{"compound": "CoYC2", "space_group": "Amm2", "system": "(1 0 0) facet, no spin", "method": "DFT-r2SCAN", "WF [eV]": 2.28}
{"compound": "Li3O4N", "space_group": "P6_3/mmc", "method": "the Bethe-Salpeter equation (on r2SCAN's bands)", "Bethe-Salpeter binding energy Eb of the first singlet exciton [eV]": 0.938, "splitting between the lowest singlet and the lowest bright exciton [meV]": 489, "energy of the first non-dark singlet exciton relative to the lowest singlet [meV]": 489, "total oscillator strength per unit volume of the lowest-energy bright exciton [per nm³]": 0.12, "first bright exciton's oscillator strength in its most strongly absorbed polarisation [per nm³]": 0.2, "energy of the lowest singlet exciton relative to the lowest triplet [meV]": 26.9}
{"compound": "AlZnAsSe", "space_group": "Pmn2_1", "method": "r2SCAN+rVV10", "calculated energy gap [eV]": 2.13}
{"compound": "thortveitite (Sc2Si2O7)", "method": "DFT-r2SCAN", "formation energy [eV atom⁻¹]": -3.44}
{"compound": "HfSiO4", "space_group": "P6_422", "method": "PBE0, of the electrons alone, at long wavelengths", "birefringence magnitude": 0.017, "refractive index": 1.535}
{"compound": "Lu2O3", "space_group": "R-3c", "experiment": "Lu2O3 (Ia-3): bulk modulus 139 GPa (293 K)", "method": "DFT-r2SCAN", "bulk modulus K [GPa]": 165}
{"compound": "PtMo2", "space_group": "Cmcm", "system": "(0 1 0) facet", "method": "DFT-r2SCAN", "WF [eV]": 4.39}
{"compound": "Al4Zr5", "space_group": "P6_3/mcm", "method": "r2SCAN, from the optical spectrum", "plasma frequency ωp of the free electrons [eV]": 2.81}
{"compound": "SnIn4Cd", "space_group": "Cmmm", "method": "DFT-r2SCAN", "formation energy [eV atom⁻¹]": 0.05}
{"compound": "AlB2-type ScB2", "space_group": "P6/mmm", "experiment": "linear thermal expansion coefficient 7.1 10⁻⁶/K (293 to 873 K, average over directions)", "method": "r2SCAN, quasi-harmonic to first order", "αV/3 at 300 K (r2SCAN) [ppm/°C]": 6.0, "mean linear CTE (300–1000 K, r2SCAN) [ppm/°C]": 8.1, "r2SCAN Grüneisen parameter γ at 300 K": 1.27, "(∂P/∂T)_V at 300 K (r2SCAN) [MPa/K]": 3.42}
{"compound": "AuAg3Se2", "space_group": "I4_132", "system": "(3 1 0) facet", "method": "DFT-r2SCAN", "surface energy [J m-2]": 0.42}
{"compound": "R-Nb2O5", "space_group": "C2/m", "system": "temperature: 300", "experiment": "Nb2O5 (amorphous): thermal conductivity 1 W/(m K) (film, 298 K, before heating, picosecond thermoreflectance)", "method": "DFT-HSE06", "lattice thermal conductivity along the c axis at 300 K (BTE, HSE06) [W m-1 K-1]": 10.65}
{"compound": "C14 Os2Pr", "method": "DFT-r2SCAN", "elastic shear modulus [GPa]": 38, "modulus of elasticity in tension [GPa]": 106}
{"compound": "SiO4S", "space_group": "Pna2_1", "system": "(0 1 0) facet", "method": "r2SCAN+rVV10", "surface energy [J m-2]": 0.67}
{"compound": "AlCdMgBiTe2", "space_group": "Imm2", "method": "r2SCAN+rVV10", "elastic shear modulus [GPa]": 15, "modulus of elasticity in tension [GPa]": 41}
{"compound": "Sc6Ca2S9", "space_group": "P-31m", "system": "(2-1-12) facet", "method": "r2SCAN+rVV10", "surface energy [J m-2]": 0.74}
{"compound": "MgMn2O4", "space_group": "Pbcm", "experiment": "MgMn2O4 (phase not stated): saturation moment per atom 0.029 μB (4.2 K, approximate)", "method": "r2SCAN+U", "maximum local moment m_max [μ_B]": 3.34, "μ0M [T]": 0.00, "min(E_non-FM) − EFM [meV per magnetic atom]": -33}
{"compound": "Zn4KAs3", "space_group": "R-3m", "method": "r2SCAN+rVV10", "volumetric mass density [g/cc]": 5.09, "atomization energy per atom [eV atom⁻¹]": 2.47}
{"compound": "K3CuO2", "space_group": "P41212", "method": "r2SCAN+U, Reuss's bound at 300 K", "r2SCAN+U Reuss bulk modulus BR at 300 K [GPa]": 29.4}
{"compound": "ZnCuSe2", "space_group": "P3m1", "method": "DFT-r2SCAN", "polarization contrast in reflectance at 633 nm [points]": 9, "mean imaginary relative permittivity ε″ due to interband transitions in the 800–2500 nm range": 10.9, "average C_abs/V of a small sphere in water (λ = 700–1350 nm) [μm² per μm³]": 32.3, "average C_abs/V of a small sphere in water (λ = 400–700 nm) [μm² per μm³]": 7.6}
{"compound": "Al4Ga2S9", "space_group": "Cc", "method": "r2SCAN with the gap of HSE06, with independent particles", "imaginary part of the film's refractive index at 193 nm": 1.22, "Re(ñ) of the film at 193 nm": 2.98}
{"compound": "WAuCuTe4", "space_group": "I222", "system": "temperature: 600, bands: hse06, carriers: holes, doping: 19", "method": "AMSET without the carriers' screening of phonons (r2SCAN's bands fitted to HSE06's, with spin-orbit coupling)", "Fröhlich scattering rate for holes in the pristine material at 600 K [per ps]": 21.0, "p-type Seebeck coefficient S (10¹⁹ cm⁻³, 600 K, AMSET) [μV K⁻¹]": 418}
{"compound": "LaTl2SbS4", "space_group": "C2", "method": "DFT-HSE06", "calculated energy gap [eV]": 1.67}
{"compound": "VTiZnLiN4", "space_group": "Pc", "system": "(0 1 1) facet", "method": "DFT-r2SCAN", "remark": "may be polar", "surface energy [J m-2]": 1.61}